| Compound | Space group | System | Method | Remark | Result |
|---|---|---|---|---|---|
| an O dangling bond (backed by three Hf) near the interface of amorphous HfO2 on monolayer MoS2 | - | 2.0 Å into the amorphous HfO2 from interface 1, Fermi level at the VBM of monolayer MoS2, against H2 molecules | r2SCAN+rVV10 | one site in one model; the carrier is trapped on other atoms nearby; not checked against measurements | formation energy from the H-passivated site (charge 0) 2.22 eV |
| amorphous In-Ga oxide (In:Ga = 3:1) | - | O atom (bonded to 2 In and 1 Ga; 2.77 Å from the defect) at interstitial H (charge -1; as H on metal; nearest metals In at 1.9 Å, In at 2.0 Å, In at 3.2 Å, In at 3.4 Å and In at 3.5 Å) | DFT (r2SCAN) | such values missed their lab check; a learned potential made the glass; usually not the lowest form at this charge | quadrupole coupling C_Q of ¹⁷O 4.32 MHz; field-gradient asymmetry η 0.65 |
| gaseous MnI2 | - | name: manganese diiodide | ωB97M-V//ωB97X-D3(BJ) | - | change in the anion's energy on relaxing from the neutral's geometry -0.02 eV |
| SiBrCl3 adsorbate on the silicon-terminated (112) face of tetragonal-phase WSi2 | - | - | rev-vdW-DF2 | this method missed its lab check | adsorption energy (negative if bound) -0.45 eV; formation energy (against HCl(g), SiH4(g), HBr(g) and H2(g)) -3.56 eV |
| amorphous SiO2 film surface with an areal OH density of 4.1/nm² | - | reaction O-H* + Si(nPr)Cl3 → O-Si(nPr)Cl2* + HCl (Si(nPr)Cl3 = trichloro(propyl)silane), 1.45 nm² cell, gas at 10 Pa | transition-state theory on r2SCAN+rVV10 | this method missed its lab check on sticking probabilities; one patch of a glass that a learned potential made; the slab has a lower form | Arrhenius activation energy of the reaction from the adsorbed state (250 °C) 1.28 eV; log10 of the prefactor of the reaction from the adsorbed state in s⁻¹ (250 °C) 11.4; log10 of the rate constant of the reaction from the adsorbed state in s⁻¹ (250 °C) -0.9; log10 of the reverse rate constant in s⁻¹ (250 °C) -3.2; log10 of the reaction probability per collision (250 °C) -11.7 |
| gas-phase dissociative electron attachment e⁻ + InMe2(acac) → InMe(acac)⁻ + CH3 | - | acac: acetylacetonato | B2GP-PLYP-D3(BJ)//ωB97X-D3(BJ) | not checked against measurements | thermochemical threshold energy at 0 K 1.21 eV |
| hafnium zirconate | Cmmm | substitutional phosphorus on the zirconium site, in the growth that favours it most, with chemical potentials relative to the elements of 0 eV for P and -4.17 eV for Zr | r2SCAN with HSE06 band edges | the host itself is unstable; the chemical potentials are unsure; not checked against measurements | formation energy with Fermi level at valence band top (charge +1) -0.22 eV; formation energy with Fermi level at valence band top (charge 0) 3.49 eV; formation energy with Fermi level at valence band top (charge -1) 6.75 eV; formation energy with Fermi level in mid gap 2.43 eV |
| In2O3 with an amorphous structure | - | O atom (neighbours In at 2.08 Å (which has 4 O), In at 2.16 Å (4 O), In at 2.31 Å (7 O), In at 2.34 Å (5 O); 2.4 Å from the defect) at an O vacancy (charge +1; the missing O was bonded to 3 In; nearest metals In at 2.0 Å, In at 2.1 Å, In at 2.5 Å, In at 3.4 Å and In at 3.7 Å) | LAK on r2SCAN geometries | not checked against measurements; a learned potential made the glass; this form is never the stable one in HSE06 | isotropic ¹⁷O hyperfine coupling -45.6 MHz; principal ¹⁷O hyperfine value (smallest in size) -33.8 MHz; principal ¹⁷O hyperfine value (middle in size) -34.1 MHz; principal ¹⁷O hyperfine value (largest in size) -68.8 MHz |
| F on O's site in amorphous Ga-Zn oxide (Ga:Zn = 5:1) | - | at an O site originally bonded to Ga at 1.90 Å, Ga at 1.92 Å, Zn at 2.01 Å, Zn at 2.12 Å | DFT (r2SCAN) | a learned potential made the glass; not checked against measurements; one site in one model | reaction energy of filling the O vacancy (negative if favourable) (from ½F2, charge 0 when empty and +1 when filled, Fermi level at the conduction band minimum) -4.28 eV; reaction energy of filling the O vacancy (negative if favourable) (from ½F2, charge +2 when empty and +1 when filled, Fermi level at the conduction band minimum) -5.37 eV |
| aqueous acid attack by H3O⁺ on cluster-modeled GeO2 (GeCl(OH)2-OGeH3) with hydrolytic Ge-O bond rupture | - | 3 further explicit waters, etchant at 1 mol/L, associative path | ωB97M-V/SMD//B3LYP-D4 | this method missed its lab check; the change with temperature is unreliable | Gibbs energy barrier at 80 °C (largest rise from the reactants or any minimum reached first) 64.2 kJ/mol; log10 of the Eyring rate per bond in s⁻¹ (80 °C, 1 mol/L of etchant) 3.4; Gibbs energy barrier at 160 °C (largest rise from the reactants or any minimum reached first) 81.3 kJ/mol; log10 of the Eyring rate per bond in s⁻¹ (160 °C, 1 mol/L of etchant) 3.2 |
| gaseous Cu(hfac)(CNMe) | - | CNMe: methyl isocyanide, hfac: hexafluoroacetylacetonato | PBE0-D3(BJ) | - | Cu-O distance (centre to ligand) 1.970 Å; Cu-C distance (centre to ligand) 1.798 Å; intrinsic atomic orbital charge on the central Cu 0.77 e; Bader charge on the central Cu 0.74 e |
| bare platinum(111) | - | reaction HfCp2Me2 → Hf(C5H5)2Me* + Me* (HfCp2Me2 = bis(cyclopentadienyl)dimethylhafnium), 1.07 nm² cell | r2SCAN+rVV10 | this method missed its lab check on barriers; a lower path may exist; its electronic state is in doubt | transition-state energy (relative to the separated reactants) -1.96 eV |
| amorphous In-Ga mixed oxide with a molar In-to-Ga ratio of 2:1 | - | O atom (bonded to 2 In and 1 Ga; 2.53 Å from the defect) at interstitial H (charge -1; as H on metal; nearest metals Ga at 1.5 Å, Ga at 2.6 Å, Ga at 2.9 Å, In at 2.9 Å and In at 3.3 Å) | DFT (r2SCAN) | not checked against measurements; a learned potential made the glass; usually not the lowest form at this charge; includes a lasting rearrangement of the glass; without the cell's charged background, about 0.2 eV higher per unit of positive charge; with the core hole its sign may differ | initial-state O 1s binding-energy shift (relative to its element's mean in the defect-free film) -0.16 eV; initial-state O 1s binding-energy shift (relative to the same atom without the defect) -0.03 eV |
| Mo(110)-(2×1) with 0.5 ML of O in threefold hollow sites | - | O atom (in CO; bonded to C) of reacted tricarbonyl(1,3-cyclohexadiene)ruthenium (split into C8H8O2Ru (on Mo and O) and CO (on Mo)), coverage 0.89 per nm² | PBEsol ΔSCF on r2SCAN+rVV10 geometries | its lab check passed, but had no case like this; other products may be lower | core-level O 1s binding energy (from the Fermi level, calibrated to one measured line) 531.34 eV |
| bare W(110) | - | HfCl4 adsorbed on a full inhibitor layer of ethanol (bound by EtOH → C2H5O* + ½ H2; 6.7 per nm²), 1.48 nm² cell | rev-vdW-DF2//r2SCAN+rVV10 | not checked against measurements | molecular adsorption energy (negative if bound) -0.38 eV |
| reaction [Sr(H2O)9]²⁺ + H3SiO4⁻ ⇌ [Sr(H3SiO4)(H2O)6]⁺ + 3 H2O in aqueous solution | - | ligand, in any protonation state: silicate | r2SCAN-D4/SMD//B3LYP-D4 with no outer waters | the same calculation in ωB97M-V/SMD missed its lab check; the method's mean absolute error on like measurements is 8.8 log units | log10 of the binding constant at 25 °C 5.1 |
| indium gallium zinc oxide | P2/m | zinc vacancy, Ga and Zn ordered in rows, charge +1, spin 1/2, about C1 symmetry, nucleus: In with 6 O at 2.15 to 2.23 Å, 4.69 Å from the atom with the most spin | r2SCAN on HSE06 geometries | the state is in doubt; the isotropic part lacks core polarization | isotropic ¹¹⁵In hyperfine coupling a -8.99 MHz; axial ¹¹⁵In hyperfine coupling b (A∥ = a + 2b) 0.25 MHz |
| adlayer of iPr-amd on Si-terminated CoSi2(111) | - | 1.49 nm² cell, iPr-amd: N,N'-diisopropylacetamidinate | rev-vdW-DF2 | - | work function (0.7 per nm²) 3.86 eV; mean Bader charge per adsorbate (0.7 per nm²) -0.81 e; work function (1.3 per nm²) 3.42 eV; mean Bader charge per adsorbate (1.3 per nm²) -0.71 e; work function (2.0 per nm²) 3.42 eV; mean Bader charge per adsorbate (2.0 per nm²) -0.85 e |
| clean (111) surface of iridium | - | surface Ir atom (bonded to 9 Ir, and to C of the adsorbate; 0.1 Å above the adsorbate-free surface's top heavy atom) beside the adsorbed product of the step NMe2* → NMe* + CH3* (earlier: NMe2 is adsorbed alone), coverage 0.98 per nm² | RPBE ΔSCF on r2SCAN+rVV10 geometries | its lab check passed, but had no case like this; the product may have lower forms | core-level Ir 4f7/2 binding energy (from the Fermi level, calibrated to one measured line) 60.45 eV; core-level Ir 4f7/2 binding-energy shift (relative to the substrate's own line) -0.36 eV |
| transition state for diffusion of H into the Ru/Si-terminated CsCl-type RuSi(110) surface | - | 1.4 H atoms/nm², between its most stable site up to 2.15 Å deep and that 2.15 to 4.3 Å deep | rev-vdW-DF2 | - | height of H above the clean surface's top atoms -2.22 Å; distance from H to the nearest Ru 1.68 Å; distance from H to the nearest Si 1.77 Å; Bader charge of H -0.36 e |
| reaction Ru(acac)2(CO)2* → Ru(CH3C(O)CHC(CH2)O)(acac)(CO)2* + H* on Ru(10-15) | - | acac: acetylacetonate | rev-vdW-DF2 | this method puts whole depositions too far uphill | reaction energy (each species adsorbed separately) -2.19 eV |
| gas-phase dissociative ionization e⁻ + ZrMeF2 → ZrMeF + F⁺ + 2 e⁻ | - | - | ωB97M-V//ωB97X-D3(BJ) | not checked against measurements; a ground state's spin is unsure | thermochemical threshold energy at 0 K 24.41 eV |
| isolated Pd⁰–W⁰ atom pair | - | lowest electronic state found, relative to the separate atoms | scalar-relativistic CCSD(T) | not checked against measurements | interaction energy (0.9 Å apart) 391.9 eV; interaction energy (1 Å apart) 235.5 eV |
| amorphous In-Zn mixed oxide with a molar In-to-Zn ratio of 1:5 | - | H atom (of a hydroxyl; nearest O at 0.969 and 2.08 Å; its O has Zn at 1.97 Å (which has 5 O), Zn at 2.03 Å (5 O), Zn at 2.10 Å (5 O)) at interstitial H (charge +1; as a hydroxyl; nearest metals Zn at 2.4 Å, Zn at 2.5 Å, Zn at 2.6 Å, Zn at 2.6 Å and Zn at 2.7 Å) | DFT (r2SCAN) | such values missed their lab check, which had only other elements; a learned potential made the glass; includes a lasting rearrangement of the glass | quadrupole coupling C_Q of ²H 0.281 MHz; field-gradient asymmetry η 0.03 |